Calculated properties

[GGA-PBE] Sc2Au2Sn [No. 127]: mean atomic volume = 21 Å³/atom